compound; space group; case; functional; remark; result
baddeleyite-type HfO2; -; Nb on the Hf site neighboring an O vacancy, O site in a shell of 3 Hf, mean radius 2.08 Å, charge states -2 and -3 with net moments of 1 μB and 2 μB respectively, the -2 state being metastable; DD-r²SCAN; "a lower electronic state was found; the spin is unsure"; "trap level E_t − E_v (2−/3−) 5.71 eV; trap depth E_c − E_t (2−/3−) 0.87 eV"
NiSi; Pnma; Pt migration by the interstitial mechanism, axes b < a < c; r²SCAN; -; "Q_Bader(Pt), lowest-energy state -1.33 e; local magnetic moment on Pt in the most stable configuration 0.0 μB; relaxation volume in the lowest-energy state 19.5 Å^3; shortest Pt-Si distance in the lowest-energy state 2.35 Å; shortest Pt-Ni distance in the lowest-energy state 2.54 Å"
gas-phase reaction InMe(NH2)2 → In(NH2)2 + Me; -; -; r²SCAN-D4//PBE0-D3(BJ); not checked against measurements; bond dissociation energy at 298 K (as an enthalpy) 236.0 kJ mol⁻¹
CH2CHCCH adsorbed on Cu(111); -; -; r²SCAN+rVV10//rev-vdW-DF2; the same calculation in rev-vdW-DF2 missed its lab check on binding energies; "adsorption free energy in the harmonic approximation at 200 °C and 10 Pa -0.57 eV; adsorption free energy in the harmonic approximation at 300 °C and 10 Pa -0.30 eV; adsorption free energy in the harmonic approximation at 400 °C and 10 Pa -0.03 eV"
AlNi2Sc; Fm-3m; -; r²SCAN; not checked against measurements; "open-sheet share of the Fermi surface area 43 %; fraction of the total Fermi surface area in closed hole pockets 56 %; closed electron pockets, proportion of FS area 1 %"
H2O2-mediated Mo–O bond scission in the MoO3 model cluster MoO2(OH)-OMoO2OH in water without cleavage of the etchant's O–O bond; -; explicit solvation by 3 further H2O, 1 mol dm⁻³ etchant, mechanism in which the metal first coordinates the new ligand; ωB97M-V/SMD//B3LYP-D4; "this method missed its lab check; the metal has fewer neighbors than in many solids, so may react far more easily than its film; the metal may hold too few waters; ωB97M-V's barriers on metals are below measured ones; forms with a further bridge, which can be much lower, were left out"; "in vacuo electronic energy contribution to the free energy of activation at 25 °C -88.7 kJ mol⁻¹; implicit-solvent correction to the activation free energy at 25 °C 70.0 kJ mol⁻¹; ZPE contribution to ΔG‡ at 25 °C 9.3 kJ mol⁻¹; thermal correction to ΔH‡ at 25 °C (ZPE not included) -6.6 kJ mol⁻¹; entropy term (-TΔS) of the free energy barrier at 25 °C 70.2 kJ mol⁻¹"
Pca2₁ Hf0.5Zr0.5O2; -; Hf16Zr16O64 SQS (one configuration), (111) film strained biaxially by +1%, collective polarization reversal, anions crossing the cation planes, Pbcm-mediated; GGA-PBEsol; not checked against measurements; "ferroelectric switching barrier 161.7 meV per formula unit; spontaneous polarization P_s (half the switched charge along c) 68.3 μC/cm²"
c-Si; -; substitutional Re atom, -1 charge state, 1 × 10²⁰ defects per cm³, excluding phonon scattering by free carriers; r²SCAN + T-matrix and Boltzmann transport; this method missed its lab check on dopants that give free carriers; "⟨τ_ph-def⁻¹⟩ at 1 THz (mass difference only) 1.1 ns⁻¹; ⟨τ_ph-def⁻¹⟩ at 1.5 THz (mass difference only) 9.9 ns⁻¹; ⟨τ_ph-def⁻¹⟩ at 2 THz (mass difference only) 100 ns⁻¹; ⟨τ_ph-def⁻¹⟩ at 3 THz (mass difference only) 170 ns⁻¹; ⟨τ_ph-def⁻¹⟩ at 4 THz (mass difference only) 78 ns⁻¹; ⟨τ_ph-def⁻¹⟩ at 6 THz (mass difference only) 73 ns⁻¹"
NH2/NH-terminated β-Si3N4(0001) with 6.0 NH2 nm⁻² and 6.0 NH nm⁻²; -; "Hf atom (in Cl2H3HfN2; bonded to 2 N and 2 Cl, and to 4 N of the surface) of the adsorbed product of the step N-HfCl3* + N2H4 → N-HfCl2(NHNH2)* + HCl (earlier: HfCl4 binds at N-H and loses Cl as HCl), coverage = 0.67/nm2"; PBEsol ΔSCF on r²SCAN+rVV10 geometries; "its lab check passed, but had no case like this; its calibration, in a metal, may not carry over; the product may have lower forms; less sure for a transition metal in a compound"; binding energy E_b of the hafnium 4f7/2 level with respect to the vacuum level of the surface without adsorbates (calibrated to one measured line) 19.61 eV
Si0.5Ge0.5(100)-(2×1) with its dimer atoms each bearing one H; -; etch step (*Ge)(*GeH)(*Si)SiH + HF(g) + HF(g) → (*Ge)(*GeH)(*Si)SiF + HF(g) + H2(g) (HF replacing H, with a second HF as the proton's relay), initial Si site coordination: 1 H at 1.49 Å + 1 Si at 2.36 Å + 2 Ge at 2.40/2.45 Å, A_cell = 1.22 nm²; HSE06-D3(BJ)//r²SCAN+rVV10; "r2SCAN+rVV10 missed its lab check on barriers; one random arrangement of the alloy"; "ΔE‡ relative to the adsorbed state 1.30 eV; transition state energy with respect to the separated reactants 0.82 eV; reverse barrier from the adsorbed products 2.07 eV"
Si0.5Ge0.5(100)-(2×1), with one Cl on each dimer atom versus amorphous SiO2 with 4.1 OH per nm²; -; initial uptake of B2H6 with no inhibitor, precursor at 10 Pa; transition-state theory on ωB97M-V//r²SCAN+rVV10 (no better than guessing on published processes); "r2SCAN+rVV10 missed its lab check on sticking probabilities; first steps on ideal surfaces, not a film's selectivity; one patch of a glass that a learned potential made; the limits are for a further step that takes 1 s or no time; the slab has a lower form; this approach missed its lab check on selectivity; uptake on Cl-terminated SiGe may be too low"; "lower limit of the log10 uptake rate ratio (Cl-terminated SiGe to SiO2) at 400 °C -12.4; lower limit of the log10 uptake rate ratio (Cl-terminated SiGe to SiO2) at 500 °C -12.5; lower limit of the log10 uptake rate ratio (Cl-terminated SiGe to SiO2) at 600 °C -12.6; upper limit at 400 °C of the common logarithm of the rate of uptake on SiGe with Cl termination normalised to that on SiO2 -7.7; upper limit at 500 °C of the common logarithm of the rate of uptake on SiGe with Cl termination normalised to that on SiO2 -6.6; upper limit at 600 °C of the common logarithm of the rate of uptake on SiGe with Cl termination normalised to that on SiO2 -5.8"
[Co(C2H3N3)(H2O)5]³⁺(aq); -; "octahedral, singlet, ligand bound by 1 ring N, protonated at ring N; ligand, in any protonation state: 1,2,4-triazole"; B3LYP-D4/C-PCM with no outer waters; -; "internuclear distance between the most positively charged H and the O bonded to it 0.975 Å; zero-point energy 510.4 kJ mol⁻¹; CN(Co) 6"